Simulation summary

Calculations on the (100) surface of BaCrO4 (Pnma) (13.5 Å film) with DFT (PBEsol) yield an electron affinity χ of 3.13 eV.

Calculations on a (111) slab of Mg2Si (Fm-3m, #225) (3.7-Å-thick slab) with r2SCAN+rVV10 yield an electron affinity χ of 2.51 eV.

Calculations on a (110) slab of TaRb3Se2Po2 (Fmm2, #42) (17.0-Å-thick slab) with DFT (LDA) yield an electron affinity χ of 3.39 eV.

With DFT (LDA), we obtain for a (11-20) slab of ScKSe2 (R-3m, #166) (3.9-Å-thick slab) an electron affinity χ of 3.13 eV.

Calculations on a (100) slab of ordered HgS0.4Te0.6 (I-4m2, #119) (4.4-Å-thick slab) with DFT (PBEsol) (remark: doubtful: the cells may differ in a second way, such as a distortion that only some of them made, so their differences needn't come from the stated change) yield an electron affinity χ of 4.15 eV.

With vdW-DF, we obtain for a freestanding sheet of Mo3S5Te (Cm, #8) (1L) (remark: doubtful) an electron affinity χ of 3.66 eV.

Calculations on the (11-20) surface of YAgSe2 (P-3m1) (4.0 Å film) with DFT (PBEsol) yield an electron affinity χ of 4.04 eV.

Calculations on a (11-20) slab of ordered Hg0.4Zn0.6Se0.2Te0.8 (R3m, #160) (6.5-Å-thick slab) with HISS yield an electron affinity χ of 3.73 eV.